DFT results

With rev-vdW-DF2, we obtain for the (100) face of Cd4SnS5 in No. 139 (7.7 Å slab) a CBM depth below vacuum of 4.7 eV.
With PBEsol+D3(BJ), we obtain for SrGeP2O8 in C2/c a computed largest energy gap near the Fermi level of 4.413 eV and a computed gap between the highest occupied and lowest unoccupied levels of 4.413 eV.
With BEEF-vdW, we obtain for the (101) face of Nb2Pd in No. 140 (7.9 Å slab) a WF of 4.3 eV.
With DFT (PBEsol), we obtain for MgHgZn2Te4 in No. 156 a lowest optical-branch frequency at the BZ center (negative for an imaginary mode) of 23.20 cm^-1.